Simulation summary

| formula | symmetry | case | functional | remark | E_vac − EF [eV] |
|---|---|---|---|---|---|
| orthorhombic Pd6Au3In2Sb | Immm, no. 71 | (001) facet, 12.9 Å thick film | PBEsol | - | 4.89 |
| orthorhombic Ti3AuAl2 | Cmmm, no. 65 | (100) facet, 3.9 Å thick film | PBEsol | - | 3.96 |
| Cu2HfP2 | P-3m1 | (11-20) surface, 9.4 Å film | r²SCAN | doubtful | 4.36 |
| tetragonal Y3Fe2B2N3 | I4/mmm, no. 139 | (100) facet, 5.1 Å thick film | HSE06 | doubtful | 3.28 |
| rhombohedral Sc2InSe | R-3m, no. 166 | (11-20) facet, 7.3 Å thick film | r²SCAN | - | 3.32 |
| Co6Ni3Cu | Amm2 | (010) surface, 12.3 Å film | PBEsol | - | 4.57 |
| cubic MgIrCoAl | F-43m, no. 216 | (110) facet, 16.8 Å thick film | r²SCAN | doubtful | 4.28 |
| HfV2SnS8 | Pm | sheet, 1 layer | LDA | - | 6.11 |
| ordered W0.5Mo0.5Pt2 | - | film with its surfaces parallel to the (110) planes, thickness: approx. 8 Å | PBEsol | - | 5.10 |
| Zr2AsN | - | film with its surfaces parallel to the (110) planes, around 8 Å thick, {100} surface in the parent cubic setting | PBEsol | - | 3.59 |
| orthorhombic Au6Ag5In | Immm, no. 71 | (001) facet, 18.2 Å thick film | AM05 | - | 4.32 |
| tetragonal UCuC2 | P4/nmm, no. 129 | (100) facet, 3.5 Å thick film | r²SCAN | doubtful | 3.02 |
| NbRu3 | - | film with its surfaces parallel to the (0001) planes, roughly 9 Å in thickness, outermost Ru sites occupied by Co | PBEsol | - | 4.54 |
| monoclinic V10Mn | C2/m, no. 12 | (100) facet, 20.6 Å thick film | r2SCAN+rVV10 | - | 3.96 |
| PdCuZnAl | - | film with its surfaces parallel to the (110) planes, thickness: approx. 11 Å | r²SCAN | - | 4.83 |
| trigonal Hf2TaC2N | P3m1, no. 156 | (11-20) facet, 9.6 Å thick film | optB88-vdW | - | 3.77 |
| thortveitite-type Co2As2O7 | - | (110) facet, 14.9 Å thick film | HLE16 | - | 7.99 |
| rhombohedral Ba2ZnAl | R3m, no. 160 | (11-20) facet, 6.7 Å thick film | PBEsol | - | 2.71 |
| orthorhombic YScAg4 | Cmmm, no. 65 | (100) facet, 7.6 Å thick film | rev-vdW-DF2 | - | 3.92 |
| Au4Ag4Sn | I4/mmm | (110) surface, 12.6 Å film | PBEsol | - | 4.71 |
| UNI | - | neutral I vacancy in a sheet, supercell of 24 atoms | GAM | doubtful | 4.00 |
| rhombohedral Ag2Cu3 | R-3m, no. 166 | (10-11) facet, 9.4 Å thick film | HSE06 | - | 4.19 |
| hexagonal Hf6ZrTi2 | P6/mmm, no. 191 | (10-10) facet, 8.4 Å thick film | optB88-vdW | - | 3.50 |
| monoclinic PtCuAl4 | C2/m, no. 12 | (100) facet, 13.4 Å thick film | r²SCAN | - | 4.31 |
| hexagonal Sc6RuP2 | P-62m, no. 189 | (10-10) facet, 6.2 Å thick film | r²SCAN | - | 3.00 |
| V2MoO6 | P42/mnm | (001) surface, 16.5 Å film | PBEsol | doubtful | 4.41 |
| monoclinic Bi3SeS3 | P2_1/m, no. 11 | (010) facet, 9.6 Å thick film | PBEsol+D3(BJ) | - | 4.16 |
| trigonal RhNi2Te6 | P-31m, no. 162 | (10-10) facet, 5.8 Å thick film | r2SCAN+rVV10 | - | 5.17 |
| tetragonal Ta2NbGe2 | P4/mbm, no. 127 | (100) facet, 10.2 Å thick film | HSE06 | - | 4.47 |
| tetragonal Pb3Sn2SSe4 | I4/mmm, no. 139 | (100) facet, 6.4 Å thick film | PBEsol | - | 4.11 |
| rhombohedral Co2AgAl4 | R-3m, no. 166 | (11-20) facet, 7.0 Å thick film | optB86b-vdW | - | 4.37 |
| tetragonal Ag3Cu | P4/nmm, no. 129 | (100) facet, 5.7 Å thick film | r2SCAN+SOC | - | 4.22 |